First-principles data

Cu3MgSiZn (R3m) / DFT-r2SCAN / shear modulus 64 GPa / Young's modulus 163 GPa
vacancy-ordered double perovskite cesium hexabromostannate (Fm-3m) / G0W0 with the Bethe-Salpeter equation (from r2SCAN) / calculated optical gap by G0W0 and the Bethe-Salpeter equation 2.97 eV / energy of the lowest direct exciton by G0W0 and the Bethe-Salpeter equation 2.98 eV / calculated binding energy of the exciton that the optical gap counts 0.62 eV
Al8Cr2Fe2La (Fmmm) / DFT-r2SCAN / formation energy -0.29 eV per atom
ordered Mg0.25Zn0.75Se (I-42m), (102) face / DFT-r2SCAN / surface energy 0.44 J/m²
K2O (Fddd) / DFT-HSE06 / calculated least direct gap 3.05 eV
BiFe3Sb2Ta3 (P3m1) / DFT-r2SCAN / bulk modulus 182 GPa
NSbSc (Pmma) / r2SCAN+rVV10 / calculated band gap 0.00 eV
CuCdO2 (P21/c) / r2SCAN+U / bulk modulus 144 GPa
FeZn (P4/mmm) / DFT-r2SCAN / formation energy -0.01 eV per atom
B2BeO4 (R-3) / DFT-PBEsol / net magnetic moment 0.00 μB per atom
TiB4 (Immm) / DFT-r2SCAN / shear modulus 197 GPa / Young's modulus 459 GPa
CoPb4Pd4Zr4 (P-43m), (110) face / DFT-r2SCAN / surface energy 1.42 J/m²
MnO6SrW (P312) / PET-OMat, harmonic, on a structure that the potential relaxed and DFT didn't / lowest optical phonon at Γ (negative if imaginary) by a learned potential 112 cm⁻¹ / highest phonon at Γ without the LO shift by a learned potential 756 cm⁻¹ / lowest phonon among the waves that double the cell (negative if imaginary) by a learned potential 49 cm⁻¹ / most imaginary phonon (negative, or 0 if there is none) by a learned potential 0 cm⁻¹ / top of the phonon spectrum by a learned potential 761 cm⁻¹ / mean phonon frequency by a learned potential 364 cm⁻¹
GaNaSn (P6_3mc) / r2SCAN+rVV10 / net magnetic moment 0.00 μB per atom
Cs4N6Pt (I-42d) / r2SCAN+rVV10 / calculated band gap 2.20 eV
CuFeNbO6 (P21) / r2SCAN+U / net magnetic moment 0.00 μB per atom
Mn10Ga3Ge3 (P-62m) / DFT-PBEsol / bulk modulus 136 GPa
AlH2NiO4 (Pmc2_1) / r2SCAN+U (remark: the magnetic order is undecided) / net magnetic moment 0.00 μB per atom
F7FeNi2 (C222_1) / r2SCAN+U / volume 11.3 Å³ per atom
As2GePb (I-42d), (100) face / r2SCAN+rVV10 (remark: perhaps lowered by a distortion) / surface energy 0.46 J/m²
Fe4CoBe2Si (I4/mcm) / DFT-r2SCAN / shear modulus 93 GPa / Young's modulus 235 GPa
MgS4ScV (P4_122) / r2SCAN+rVV10 / volume 20.2 Å³ per atom
As2Se2Te (R-3m) / r2SCAN+D4 / net magnetic moment 0.00 μB per atom
Co2Ga4Ni (I4/mmm) / DFT-r2SCAN / largest atomic moment 0.78 μB / magnetisation 0.00 T / size of the spin polarisation at Fermi level 0.00 % / lead of parallel spins over the best other order -15 meV per magnetic atom